SrCo3B2 [P6/mmm], neutral Sr vacancy, 36-atom cell, from the pure elements | optB86b-vdW (remark: doubtful: it includes the strain energy of another functional's geometry) | formation energy: -0.05 eV
MgLaRh4 [F-43m, cubic], neutral Rh_La center, 24-atom cell, chemical potentials of the pure elements | AM05 | formation energy: 2.84 eV
Sc3MnAl3Si2 [P31m, trigonal], neutral Si_Al center, 27-atom cell, chemical potentials of the pure elements | GAM (remark: not the ground state; doubtful: it includes the strain energy of another functional's geometry) | formation energy: -0.16 eV
FeRhNi6 [P-6m2, hexagonal], neutral Rh_Ni center (site 2 of 2), 24-atom cell, chemical potentials of the pure elements | PBEsol | formation energy: 0.19 eV
SrB2MnO6 [R-3, rhombohedral], neutral Mn_Sr center, 40-atom cell, chemical potentials of the pure elements | r2SCAN | formation energy: 4.33 eV
Ta3NiS6 [P6_322, hexagonal], neutral Va_Ta center (site 1 of 2), 40-atom cell, chemical potentials of the pure elements | PBEsol | formation energy: 4.29 eV
LaAg3Zn2 [P6/mmm, hexagonal], neutral Va_Zn center, 36-atom cell, chemical potentials of the pure elements | r2SCAN | formation energy: 0.97 eV
SrSbAsO6 [P312, trigonal], neutral Cu_i center, 27-atom cell, chemical potentials of the pure elements | MACE-MPA-0 (machine-learned potential) | formation energy: 1.81 eV
TaFePt2 [P4/mmm, tetragonal], neutral Pt_Fe center, 32-atom cell, chemical potentials of the pure elements | SevenNet-l3i5 (machine-learned potential) | formation energy: -0.72 eV
Hf5Cu3 [P4/mmm, tetragonal], neutral Cu_Hf center (8-fold site), supercell size: 32 atoms, chemical potential limit: Hf-rich | r2SCAN | formation energy: 0.94 eV
PtGeTe [P2_13, cubic], neutral Va_Ge center, 24-atom cell, chemical potentials of the pure elements | HSE06 (remark: doubtful: it includes the strain energy of another functional's geometry) | formation energy: 2.66 eV
Hf3Pd2Al7 [C2/m], neutral Hf vacancy (20-fold site), 36-atom cell, from the pure elements | r2SCAN | formation energy: 3.47 eV